Computed values

4H-SiC, Cr_{C} defect, 4H polytype, quasi-cubic (k) C site, charge +1, 3 unpaired electrons, Cr relaxed off the site, like an interstitial beside a vacancy, no free-carrier scattering, 1e20 defects/cm³, averaged over directions by HSE06 (partly with r2SCAN force constants) + T-matrix and Boltzmann transport (remark: the same calculation in r2SCAN missed its lab check on dopants that give free carriers; leaves out scattering by the defect's spin or reorientation; from a small supercell, whose images affect the defect strongly) => lattice thermal conductivity κL at 300 K in the mass-only approximation for defect scattering 265 W/m-K
beta-Ga2O3 (C2/m), C on O's site, threefold (two tetrahedral Ga neighbors) O site, charge +4, C relaxed off the site, like an interstitial beside a vacancy, no free-carrier scattering, 1e20 defects/cm³, averaged over directions by HSE06 (partly with r2SCAN force constants) + T-matrix and Boltzmann transport (remark: the same calculation in r2SCAN missed its lab check on dopants that give free carriers; the defect's scattering is probably a little low; rough, as an atom is too loosely held to be harmonic) => lattice thermal conductivity at 300 K with defect scattering from force-constant changes only 7.80 W/m-K
Al1 N1, Ge_{Al} defect, charge -1, no free-carrier scattering, averaged over directions by HSE06 (partly with r2SCAN force constants) + T-matrix and Boltzmann transport (remark: the same calculation in r2SCAN missed its lab check on dopants that give free carriers; the defect's scattering is probably a little low) => phonon thermal conductivity at 300 K and a defect density of 1 × 10¹⁷ cm⁻³ 337 W/m-K, lattice component of the thermal conductivity at 300 K with 1 × 10¹⁸ defects per cm³ 319 W/m-K, lattice heat conductivity for 1 × 10¹⁹ defects per cubic centimeter at 300 K 244 W/m-K, lattice thermal conductivity at 300 K for a defect concentration of 1 × 10²⁰ cm⁻³ 105 W/m-K, lattice thermal conductivity at 300 K for a defect concentration of 1 × 10²¹ cm⁻³ 29.5 W/m-K
diamond (C), Cl_{C} defect, charge +2, 1 unpaired electron, no free-carrier scattering, 1e20 defects/cm³ by HSE06 (partly with r2SCAN force constants) + T-matrix and Boltzmann transport (remark: the same calculation in r2SCAN missed its lab check on dopants that give free carriers; leaves out scattering by the defect's spin or reorientation; from a small supercell, whose images affect the defect strongly; the force constants are rough) => lattice thermal conductivity κL at 300 K in the mass-only approximation for defect scattering 991 W/m-K, lattice thermal conductivity at 300 K with defect scattering from force-constant changes only 692 W/m-K